First-principles data

YBi2Cu3O6 [C2/m]
functional: SevenNet-0+D3(BJ) (machine-learned potential)
Γ-point frequency of the computational cell's topmost phonon branch: 676.3 cm^-1

Au$_{2}$HgSiSTe$_{2}$Se [Cm]
functional: DFT-PBEsol
Γ-point frequency of the computational cell's topmost phonon branch: 485.6 cm^-1